{"formula": "monoclinic scandium copper nickel germanide (Sc2Cu4Ni2Ge)", "sg": "C2/m, #12", "xc": "SevenNet-0 (machine-learned potential)", "formation energy [eV/atom]": -0.36}
{"formula": "tetragonal intermetallic Ta3Mo4Cr", "sg": "P4/mmm, #123", "xc": "SevenNet-0 (machine-learned potential)", "formation energy [eV/atom]": -0.18}
{"formula": "Hf3ZrTi4As4", "sg": "Amm2", "xc": "LDA", "remark": "doubtful: it includes the strain energy of another functional's geometry", "formation energy [eV/atom]": -1.00}
{"formula": "orthorhombic strontium gold tin sulfide (SrAu2SnS4)", "sg": "I222, #23", "xc": "r²SCAN", "formation energy [eV/atom]": -0.83}
{"formula": "Rb2InGaAs2O", "sg": "Cm", "xc": "r²SCAN", "formation energy [eV/atom]": -0.95}
{"formula": "tetragonal silver cadmium thallium sulfide (AgCd2TlS4)", "sg": "I-42m, #121", "xc": "SOGGA", "formation energy [eV/atom]": -0.35}
{"formula": "monoclinic intermetallic Pd4Au3Sn2", "sg": "C2/m, #12", "xc": "optPBE-vdW", "remark": "doubtful: it includes the strain energy of another functional's geometry", "formation energy [eV/atom]": -0.28}
{"formula": "Ti3PdNi2", "sg": "P4/mmm", "xc": "PET-OMat-S (machine-learned potential)", "formation energy [eV/atom]": -0.41}
{"formula": "trigonal Sr3SSe2", "sg": "P-3m1, #164", "xc": "PET-OMat-S+D3(BJ) (machine-learned potential)", "formation energy [eV/atom]": -2.18}
{"formula": "triclinic intermetallic Ir5RhSn8", "sg": "P1, #1", "xc": "PBEsol", "formation energy [eV/atom]": -0.25}
{"formula": "tetragonal intermetallic Hf2RuRh", "sg": "P4/mmm, #123", "xc": "PBEsol", "formation energy [eV/atom]": -0.79}
{"formula": "triclinic scandium copper oxide (Sc3CuO6)", "sg": "P-1, #2", "xc": "HSE06", "formation energy [eV/atom]": -2.90}
{"formula": "monoclinic tungsten tin sulfide (W4SnS10)", "sg": "Cm, #8", "case": "2D slab, 1 ML", "xc": "r²SCAN+D3(BJ)", "formation energy [eV/atom]": -0.68}
{"formula": "Mg6Ga5N", "sg": "R-3c", "xc": "HSE06", "formation energy [eV/atom]": -0.22}
{"formula": "ErIr2Si2", "sg": "I4/mmm", "xc": "MACE-MPA-0 (machine-learned potential)", "formation energy [eV/atom]": -1.08}
{"formula": "Y4Hf2As3P3", "sg": "Cm", "xc": "r²SCAN", "formation energy [eV/atom]": -1.66}